First-principles data

(101) rutile-type calcium dichloride surface, film thickness 13.9 Å by HSE06 → calculated energy gap 6.36 eV; vs observed: bulk CaCl2 (Pnnm): band gap = 10.5 eV (single crystal, XPS and quantum yield)
scandium iron cobalt antimonide (ScFeCo2Sb2) (No. 31) by PBEsol → longitudinal acoustic velocity (polycrystalline average) 5.270 km/s, aggregate shear-wave velocity V_S 2.784 km/s, Debye temperature derived from elastic moduli 362.2 K
argutite (germanium(IV) oxide), cobalt substitutional on germanium, site fraction 1/8 by DD-RSH-CAM → calculated ε(lowest unoccupied) − ε(highest occupied) 3.042 eV, total magnetic moment per cell 1 μB, highest spin magnetic moment among all atomic sites 1.506 μB
intermetallic CrRh2, (001)-oriented slab, thickness ≈ 11 Å, W substituted for the outermost Cr by PBEsol → mean nearest-neighbor separation 2.541 Å, thickness d from the bottommost to the topmost atom 9.508 Å, nearest-neighbour distance from a substitution site to the rest of the slab 2.558 Å
AgAuInAlTe4 (No. 5) by HSE06 → calculated energy gap 0.66 eV
(001) intermetallic Ag4Cu surface (No. 15), film thickness 9.2 Å by vdW-DF (remark: doubtful: it includes the strain energy of another functional's geometry) → surface energy per unit area 0.82 J m-2
(10-10) intermetallic KPbBi surface (No. 186), film thickness 12.0 Å by PBEsol → electron work function 3.38 eV
indium gallium arsenide (InGa7As8) (No. 6), neutral hydrogen at an interstitial site, 32-atom simulation cell by vdW-DF-cx → calculated largest E_g near the Fermi energy 0.226 eV, calculated ε(lowest unoccupied) − ε(highest occupied) 0.000 eV
intermetallic PdAuSnBi (No. 156), neutral gold-on-palladium antisite defect, 36-atom supercell, elemental reference states by r2SCAN → energy of formation 0.71 eV
Ti3Ir2PdZnIn2 (No. 38) by r2SCAN → calculated energy gap 0.00 eV
MnCo2Ga3 (P4/mmm), neutral Co-on-Mn antisite, 24-atom cell, from the pure elements by PBEsol → energy of formation 0.00 eV
tungsten titanium oxide (WTiO4) (No. 109), (110) facet, film thickness 9.5 Å by HSE06 → electron work function 4.71 eV